Calculated properties

When the (110) facet of CuGeP2 in I-42d (5.6 Å film) is calculated with HSE, the calculated band gap is 0.00 eV.
When ordered Cd0.6Hg0.4S0.8Te0.2 in Imm2 is calculated with HSE, the volume is 27.4 Å³ per atom.
We ran r2SCAN+rVV10 on the V_Mo (q = 0) defect (site 1 of 4) in ordered MoS0.5Se0.25Te1.25 in P3m1 (36-atom cell) and found that its mean outward shift of the defect site's first shell of neighbours is 0.041 Å and its largest shift of a host atom is 0.224 Å.
When NbW2S5Te in Cm is calculated with r²SCAN, the calculated band gap is 0.00 eV.